crystal  system  theory  remark  a_iso(¹¹⁹Sn) [MHz]  axial component b of the tin-119 hyperfine tensor (A∥ = A_iso + 2b) [MHz]
tetragonal rutile stannic oxide  (Nb_Sn–Al_Sn) defect complex, charge +1, spin 1/2, about Cs symmetry, nucleus: Sn with 6 O at 2.03 to 2.25 Å, 2.25 Å from the atom with the most spin  HSE06 hybrid DFT  the isotropic part lacks core polarization  81.6  5.62